RPBE run on TaZnAl [Amm2], (100) surface finished: adsorption energy of whole CO2 in RPBE = -1.18 eV
RPBE run on tetragonal WSi2 [I4/mmm], (110) surface finished: adsorption energy of whole CO2 in RPBE = -0.07 eV
RPBE run on orthorhombic K2SiAs2(010) surface [Ibam] finished: adsorption energy of whole CO2 in RPBE = -0.43 eV
RPBE run on orthorhombic Ba-In-Bi compound Ba3In4Bi4(011) surface [Immm] finished: adsorption energy of whole CO2 in RPBE = -0.15 eV
RPBE run on BaYCuS3 [Cmcm], (130) surface finished: adsorption energy of whole CO2 in RPBE = -0.17 eV
RPBE run on monoclinic thulium gallium germanide Tm2GaGe(10-1) surface [P21/m] finished: adsorption energy of whole CO2 in RPBE = -1.78 eV
RPBE run on LiCu2Sn [P63/mmc], (11-20) surface finished: adsorption energy of whole CO2 in RPBE = -0.25 eV
RPBE run on orthorhombic cerium cobalt copper germanide Ce2CoCuGe4(113) surface [Amm2] finished: adsorption energy of whole CO2 in RPBE = -0.55 eV